At the r2SCAN meta-GGA level, rhombohedral BaSc2Ni9 (R-3m) shows an electric field gradient (EFG) Vzz at barium nuclei of 0.65 ×10²¹ V/m², a η of the EFG at Ba of 0.00, an absolute value of eQV_zz/h at the barium nucleus of 3.70 MHz, a frequency of the uppermost Ba NQR line of 1.85 MHz, an electric field gradient (EFG) Vzz at scandium nuclei of 1.18 ×10²¹ V/m² and a η of the EFG at Sc of 0.00. According to r2SCAN meta-GGA, tetragonal Sc2MnPt9 (P4/mmm) has a saturation magnetization of 0.29 T and a spin polarization at EF of 9 %. At the r2SCAN meta-GGA level, orthorhombic Zr5Si2Bi2 (Cmce) shows an electronic DOS at the Fermi energy of 0.65 per eV per atom. According to r2SCAN meta-GGA, orthorhombic NbCr2Si6 (C222) has a mean Nb Bader volume of 12.9 Å3, a mean Cr Bader volume of 10.4 Å3 and a mean Si Bader volume of 13.5 Å3. According to r2SCAN meta-GGA, orthorhombic CoP (Pnma) has a Fermi-level DOS projected onto Co 3d orbitals (per eV per Co atom) of 0.40 and a Fermi-level DOS projected onto P 3p orbitals (per eV per P atom) of 0.16. According to r2SCAN+rVV10, monoclinic SrYMnSe4 (P21/m) has a mean Sr Bader volume of 19.3 Å3, a mean Y Bader volume of 15.6 Å3, a mean Mn Bader volume of 12.8 Å3 and a mean Se Bader volume of 32.0 Å3. According to r2SCAN+rVV10, trigonal TlSrPuCl6 (P-31c) has an electron effective mass mn* (density of states) of 17 mₑ, a 300 K effective density of conduction-band states NC of 1.7e+21 cm⁻³, an energy distance to the next-lowest conduction band with the same spin orientation of 0.00 eV, an opposite-spin CB edge relative to the overall CB minimum of 1.63 eV, a hole density-of-states effective mass of 24 mₑ and a valence-band effective DOS at 300 K of 2.9e+21 cm⁻³. Measurements on IrSbAs (phase not stated) find a band gap of 0.4 eV (ceramic, thermal gap, approximate, from data up to 800 K, resistivity vs temperature). According to HSE06 hybrid DFT, monoclinic IrSbAs (P21/c) has a calculated Eg^dir of 1.35 eV, a calculated fundamental gap including spin–orbit effects of 1.22 eV and a calculated direct band gap with SOC of 1.30 eV. At the r2SCAN meta-GGA level, tetragonal Ca2Au3Zn4Al (P-4m2) shows a cell volume per atom of 19.5 Å3/atom. At the r2SCAN+rVV10 level, tetragonal La6ZnN2 (I4/mmm) shows a mean Bader effective charge QB of La of 0.85 e, a mean Bader effective charge QB of Zn of -1.54 e and a mean Bader effective charge QB of N of -1.79 e. According to r2SCAN meta-GGA, tetragonal TiCu2Au3 (P4/mmm) has a N(EF) including spin-orbit coupling of 0.47 per eV per atom. According to r2SCAN meta-GGA, orthorhombic Li5NI2 (Immm) has an electron effective mass mn* (density of states) of 0.75 mₑ, a 300 K effective density of conduction-band states NC of 1.6e+19 cm⁻³, an energy separation between the two lowest conduction bands of 1.12 eV, a hole effective mass of 6.0 mₑ, a hole density-of-states effective mass of 9.9 mₑ and a valence-band effective DOS at 300 K of 7.8e+20 cm⁻³. According to r2SCAN meta-GGA, MgGaIO6 (P-31c) has a minimum I–O interatomic distance of 1.88 Å, a minimum Ga–O interatomic distance of 1.97 Å and a minimum Mg–O interatomic distance of 2.16 Å. At the r2SCAN meta-GGA level, orthorhombic Ba2AuZn3 (Fmmm) shows a single-crystal elastic constant C44 of 12.2 GPa, a single-crystal elastic constant C55 of 7.7 GPa and a single-crystal elastic constant C66 of 8.0 GPa. According to r2SCAN meta-GGA, Ni4CuAl3 (P4/mmm) has a mean Ni Bader volume of 16.0 Å3, a mean Cu Bader volume of 11.2 Å3 and a mean Al Bader volume of 5.6 Å3. According to r2SCAN+rVV10, Ba2Au2Bi (Immm) has a small-sphere absorption in water over the 400–700 nm range of 20 μm²/μm³ and a small-sphere absorption in water over the 700–1350 nm range of 5.9 μm²/μm³. According to r2SCAN meta-GGA, cubic Pd3In7 (Im-3m) has a L* of 86, a redness (a*) of 0.00, a CIELAB yellow-blue coordinate b* of -2 and a chroma C* of 2. According to r2SCAN meta-GGA, orthorhombic PdTeSe (Pmn21) has a cell volume per atom of 23.4 Å3/atom. At the r2SCAN meta-GGA level, orthorhombic Mn2WGe (Pmmm) shows a cell volume per atom of 13.9 Å3/atom. According to r2SCAN meta-GGA, orthorhombic Ho2ReC2 (Pnma) has a plasma frequency ωp of 2.58 eV, a √⟨v_F²⟩ of 3.21 ×10⁵ m/s, a ρλ of 26.7 ×10⁻¹⁶ Ω m², a minimum unscreened plasma frequency of 2.28 eV, a plasma frequency along the direction where it is highest of 2.85 eV and a ρλ product along the best axis of 21.0 ×10⁻¹⁶ Ω m². At the r2SCAN meta-GGA level, orthorhombic K3Au5In (Imma) shows a minimum Au–In interatomic distance of 2.68 Å, a closest Au–Au contact distance of 2.79 Å, a minimum K–Au interatomic distance of 3.31 Å and a closest K–K contact distance of 3.53 Å. At the r2SCAN + SOC level, tetragonal Hf2CrAl (P4/mmm) shows a magnetocrystalline anisotropy K of -3.23 MJ/m³, a MAE of -1.4 meV per magnetic atom and a spin magnetization of 0.12 T. At the r2SCAN meta-GGA level, orthorhombic BaCa2Au4 (Immm) shows a N(EF) including spin-orbit coupling of 0.39 per eV per atom. At the r2SCAN meta-GGA level, monoclinic Sr3B2S6 (C2/m) shows a mean Bader effective charge QB of Sr of 1.58 e, a mean Bader effective charge QB of B of 1.74 e and a mean Bader effective charge QB of S of -1.37 e.